Computed values

C₁₄H₁₀CoN₆O₄ in Cc, No. 9
functional: r²SCAN+rVV10 shifted to the HSE06 gap
absorption threshold for vertical transitions at α = 1 μm⁻¹: 4.10 eV
calculated blueshift of the absorption onset from the bandgap: 0.01 eV
absorption threshold for vertical transitions at α = 10 μm⁻¹: 5.48 eV
coefficient of direct absorption for 589 nm light: 0.00 per μm
η_max of an ideal 0.5 μm thick solar cell (direct transitions only): 0.0 %

LaTaO₄ in P2₁/c, No. 14
functional: r²SCAN shifted to the HSE06 gap
absorption threshold for vertical transitions at α = 1 μm⁻¹: 4.78 eV
calculated blueshift of the absorption onset from the bandgap: 0.49 eV
absorption threshold for vertical transitions at α = 10 μm⁻¹: 5.26 eV
coefficient of direct absorption for 589 nm light: 0.00 per μm
η_max of an ideal 0.5 μm thick solar cell (direct transitions only): 0.0 %

Ba2(BO3)Cl in P-3m1
functional: r²SCAN shifted to the HSE06 gap
absorption threshold for vertical transitions at α = 1 μm⁻¹: 5.72 eV
calculated blueshift of the absorption onset from the bandgap: 0.89 eV
absorption threshold for vertical transitions at α = 10 μm⁻¹: 7.06 eV
coefficient of direct absorption for 589 nm light: 0.00 per μm
η_max of an ideal 0.5 μm thick solar cell (direct transitions only): 0.0 %

LiCuCdF₆ in P3̄1c, No. 163
functional: r²SCAN shifted to the HSE06 gap
absorption threshold for vertical transitions at α = 1 μm⁻¹: 3.82 eV
calculated blueshift of the absorption onset from the bandgap: 0.04 eV
absorption threshold for vertical transitions at α = 10 μm⁻¹: 3.90 eV
coefficient of direct absorption for 589 nm light: 0.00 per μm
η_max of an ideal 0.5 μm thick solar cell (direct transitions only): 0.2 %

CsLaP₄O₁₂ in P2₁, No. 4
functional: r²SCAN shifted to the HSE06 gap
absorption threshold for vertical transitions at α = 1 μm⁻¹: 7.18 eV
calculated blueshift of the absorption onset from the bandgap: 0.01 eV
absorption threshold for vertical transitions at α = 10 μm⁻¹: 7.69 eV
coefficient of direct absorption for 589 nm light: 0.00 per μm
η_max of an ideal 0.5 μm thick solar cell (direct transitions only): 0.0 %

BeN₆O₁₄ in Fdd2, No. 43
functional: r²SCAN+rVV10 shifted to the HSE06 gap
absorption threshold for vertical transitions at α = 1 μm⁻¹: 3.19 eV
calculated blueshift of the absorption onset from the bandgap: 0.02 eV
absorption threshold for vertical transitions at α = 10 μm⁻¹: 3.22 eV
coefficient of direct absorption for 589 nm light: 0.00 per μm
η_max of an ideal 0.5 μm thick solar cell (direct transitions only): 2.5 %

MnFeBr4 in C2/m
functional: r²SCAN+U+rVV10 shifted to the HSE06 gap
absorption threshold for vertical transitions at α = 1 μm⁻¹: 3.63 eV
calculated blueshift of the absorption onset from the bandgap: 0.45 eV
absorption threshold for vertical transitions at α = 10 μm⁻¹: 5.23 eV
coefficient of direct absorption for 589 nm light: 0.00 per μm
η_max of an ideal 0.5 μm thick solar cell (direct transitions only): 0.7 %

SrCr₂O₄ in P2₁/m, No. 11
functional: r²SCAN+U shifted to the HSE06 gap
absorption threshold for vertical transitions at α = 1 μm⁻¹: 4.17 eV
calculated blueshift of the absorption onset from the bandgap: 0.15 eV
absorption threshold for vertical transitions at α = 10 μm⁻¹: 4.32 eV
coefficient of direct absorption for 589 nm light: 0.00 per μm
η_max of an ideal 0.5 μm thick solar cell (direct transitions only): 0.0 %